Simulation summary

At the PBEsol level, Nb2Y5O12 (#12) shows a ΔH_f of -3.43 eV atom⁻¹. At the PBEsol level, Mo8Nb2Ta (#12) shows a ΔH_f of -0.10 eV atom⁻¹. According to HSE06, Ir3Ru2NiBa3Sb6 (#22) (remark: doubtful: it includes the strain energy of another functional's geometry) has a ΔH_f of -0.57 eV atom⁻¹. At the r2SCAN level, Nb4Ag3CuO12 (#1) shows a ΔH_f of -2.12 eV atom⁻¹. According to PBEsol, IrBa6O2 (#12) has a ΔH_f of -1.17 eV atom⁻¹. According to r2SCAN, AlZn2NO2 (#36) has a ΔH_f of -1.69 eV atom⁻¹. According to HSE06, AuPt5V4 (#123) (remark: doubtful: it includes the strain energy of another functional's geometry) has a ΔH_f of -0.56 eV atom⁻¹. According to LDA, Pb6Te3Se2S (#25) has a ΔH_f of -0.43 eV atom⁻¹.